Hg2Zn3Te5 [Cm] was studied in PBEsol, where its atomic volume equals 30.3 Å³ per atom.

CoRu3Cu2Al6 [I4mm] was studied in r²SCAN (remark: doubtful), where its ΔE_mix vs. P4/mmm Ru2CuAl3 and P4/mmm Co2CuAl3 equals 9.759 meV per atom.